r2SCAN gives CuNi₃O₄ (copper nickel oxide) (space group No. 65) a crystallographic density D_x of 6.88 g/cc and a cohesive energy of the solid of 4.68 eV/atom. r2SCAN gives KAlO2 (space group Pna21) a crystallographic density D_x of 2.80 g/cc, an E_compound − E_competing phases of 6 meV per atom and a cohesive energy of the solid of 5.34 eV/atom. PBE gives MgFeCrO₄ (magnesium iron chromium oxide) (space group No. 74) a crystallographic density D_x of 4.44 g/cc, an E_compound − E_competing phases of -12 meV per atom and a cohesive energy of the solid of 5.26 eV/atom. r2SCAN predicts that FeZn intermetallic (space group No. 123) has a crystallographic density D_x of 8.04 g/cc, a cohesive energy of the solid of 3.08 eV/atom and a DOS at E_F of 0.396 per eV per atom.